Simulation summary

| formula | case | method | remark | Al 2p peak position (binding energy, amorphous InGaZnO₄ VBM at zero, calibrated to one experimental peak) [eV] |
|---|---|---|---|---|
| a-SiO₂ on a-InGaZnO₄ (model 2) | added Al atom (bonded to 4 O at 1.74 to 1.84 Å; 6.5 Å into the amorphous InGaZnO4 from the other interface) at Al on Ga's site with added H (charge +1; 6.3 Å into the amorphous InGaZnO4 from the interface) in a stack | PBEsol ΔSCF on HSE06 geometries | atoms' shifts narrowly missed their lab check; one small model of the interface; includes a wider rearrangement of the stack | 72.35 |